Within r2SCAN, YNi2In5 (Immm) is found to have a density of states at the Fermi level of 0.35 per eV per atom.
Sc2Ni3Zn (P63/mmc) was studied in r2SCAN, where its density of states at the Fermi level equals 0.60 per eV per atom.